First-principles data

Task: estimate the DFT (r2SCAN) result for RuPt2Au [R-3m].
Answer: principal EFG component V_zz at the Ru site 0.80 ×10²¹ V/m², magnitude of the Ru quadrupole coupling constant 8.93 MHz, highest Ru NQR frequency 2.68 MHz, principal EFG component V_zz at the Pt site 3.86 ×10²¹ V/m² and EFG asymmetry (Pt) 0.00

Task: estimate the r²SCAN with HSE06 band edges result for Ti_Ta in lithium tantalate [Pnma] (growth conditions most conducive to defect formation).
Answer: formation energy (E_F = E_g/2) 0.51 eV

Task: estimate the DFT (r2SCAN) result for Y4Al2S [C2/m].
Answer: magnitude of the S quadrupole coupling constant 1.46 MHz and highest S NQR frequency 0.731 MHz

Q: What does r²SCAN + SOC give for electrons in Bi2Sb2Te3Se3 [R3m] (remark: The undoped crystal's own electrons and holes change the coefficient by 10 μV/K or more up to 10¹⁹ per cm³ at 300 K, up to 10¹⁹ at 600 K and up to 10²⁰ at 900 K, and the second set's often at heavier doping and lower temperature too. Those values, of which some even have their sign reversed, hang on the gap, and on giving electrons and holes the same relaxation time. r2SCAN usually makes a gap too narrow. HSE06 gives these bands a gap of 0.06 eV)?
A: The thermoelectric power (TEP) at 600 K with doping of 1e+18 per cubic centimetre is 45 μV/K and the thermoelectric power (TEP) at 600 K with doping of 1e+19 per cubic centimetre is -18 μV/K.

Q: What does DFT (r2SCAN) give for Zr3AuC2 [P6_3/mmc]?
A: The principal EFG component V_zz at the Au site is -21.5 ×10²¹ V/m², the EFG asymmetry (Au) is 0.00, the magnitude of the Au quadrupole coupling constant is 285 MHz and the highest Au NQR frequency is 142 MHz.

Q: What does r²SCAN + SOC give for TaVO4 [P2/c]?
A: The magnetocrystalline anisotropy constant is 0.083 MJ/m³ and the magnetic anisotropy ΔE is 0.034 meV per magnetic atom.

Task: estimate the DFT (r2SCAN) result for Zr54Cu46 metallic glass (remark: a learned potential made the glass; the density missed its lab check).
Answer: modulus of elasticity 63.320 GPa, mean coordination by solid-angle shells 12.170 and mean bond length by solid-angle shells 2.974 Å

Task: estimate the DFT (r2SCAN) result for ScTi5 [P-62m].
Answer: number of interstitial electrons per formula unit 0.29

Q: What does DFT (r2SCAN) give for Sr2PdIrO6 [C2/m]?
A: The magnitude of the Ir quadrupole coupling constant is 389 MHz and the highest Ir NQR frequency is 196 MHz.

Q: What does r²SCAN + SOC give for Y3BeCrS7 [P6_3]?
A: The orbital moment per Cr atom (M ∥ c) is -0.013 Bohr magnetons and the m_orb(Cr) for M ∥ a is -0.013 Bohr magnetons.

Task: estimate the r²SCAN with HSE06 band edges result for Nb on W's site in Zn2WO4 [C2/c] (in the growth that favours it most).
Answer: formation energy (charge 0, Fermi level at VBM) 0.87 eV and formation energy (charge -1, Fermi level at VBM) 0.89 eV

Q: What does r²SCAN + SOC give for CrRh4CuGa2 [P4/mmm]?
A: The m_orb(Cr) for M ∥ a is 0.001 Bohr magnetons and the orbital moment per Cr atom (M ∥ c) is 0.005 Bohr magnetons.

Task: estimate the r²SCAN + SOC result for TiVCu [P4/nmm].
Answer: magnetocrystalline anisotropy constant 0.012 MJ/m³ and magnetic anisotropy ΔE 0.0033 meV per magnetic atom

Q: What does DFT (r2SCAN) give for Ca5Ge2P [I4/mcm]?
A: The volume per atom is 26 Å³ per atom.

Q: What does r²SCAN+rVV10 give for P-43m Cu3NbS4(110) on F-43m GaN(110)?
A: The ideal work of separation is 0.84 J/m2 and the interface dipole (ID) is 1.47 eV.

Q: What does r²SCAN+U give for manganese(II) metaphosphate [C2/c] (T/K = 300)?
A: The median mean free path of heat-carrying phonons is 2.8 nm and the median heat-carrier lifetime is 1.8 ps.